## Cmcm SrSn(111) on Ccce AuSn4(010)
r2SCAN+rVV10 results
work of separation (WoS): 1.04 J m⁻²
shortest distance across the interface: 2.74 Å
ΔΦ (SrSn relative to AuSn4): -0.89 eV

## scheelite-type CaZnF4(001) on top of orthorhombic GeSe(001)
r2SCAN+rVV10 with HSE06 band edges results
valence band discontinuity ΔEv (positive if higher in CaZnF4): -5.52 eV
conduction band discontinuity ΔEc (positive if higher in CaZnF4): 0.97 eV